{"compound": "(112)-oriented LiPd4GeSi surface", "space_group": "P4/mmm", "method": "DFT-r2SCAN", "r²SCAN adsorption energy E_ads of molecularly adsorbed CO2 [eV]": -0.32}
{"compound": "Ag12PbMg5Ge6Se24", "space_group": "P1", "method": "HSEsol", "volume [Å^3/atom]": 25.4}
{"compound": "Ca4P2I", "space_group": "R-3m", "method": "r2SCAN+rVV10", "D_calc [g cm⁻³]": 2.60, "ΔE vs. competing phases [meV/atom]": 64, "cohesive energy per atom [eV per atom]": 3.85, "density of states at the Fermi level [per eV per atom]": 0.18}
{"compound": "BiGeTe3", "space_group": "R-3", "method": "HSE06 with spin-orbit coupling", "minimum direct gap minus fundamental gap from HSE06 with spin-orbit coupling [eV]": 0.00, "spin–orbit lowering of the HSE06 gap Eg [eV]": 0.68}
{"compound": "Tm3Ru2Ge3", "space_group": "Cmcm", "method": "DFT-r2SCAN", "D_calc [g cm⁻³]": 10.00, "ΔE vs. competing phases [meV/atom]": -13, "density of states at the Fermi level [per eV per atom]": 0.35}
{"compound": "(001)-oriented RbNaNi2Rh2AlSi3 surface", "space_group": "P4mm", "system": "no spin", "method": "r2SCAN+rVV10", "surface energy per unit area [J/m^2]": 0.19}
{"compound": "Rb3Ga13As10", "space_group": "Pm-3", "method": "r2SCAN+rVV10", "incompressibility [GPa]": 56}
{"compound": "AgSbTeO6", "space_group": "P-31c", "method": "DFT-r2SCAN", "calculated smallest direct band-gap energy Eg,dir [eV]": 0.70}
{"compound": "Ca3RuO", "space_group": "Pm-3m", "method": "DFT-r2SCAN", "formation energy from the elements [eV per atom]": -1.02}
{"compound": "ReOs3Ir3", "space_group": "P6_3/m", "method": "DFT-r2SCAN", "shear modulus [GPa]": 229, "Young's modulus E [GPa]": 579}
{"compound": "Sc3Ge6SbTe12", "space_group": "P-1", "method": "DFT-r2SCAN", "D_calc [g cm⁻³]": 5.64, "ΔE vs. competing phases [meV/atom]": 60, "cohesive energy per atom [eV per atom]": 3.45}
{"compound": "CaRhO3", "space_group": "Pnma", "method": "DFT-r2SCAN", "incompressibility [GPa]": 157}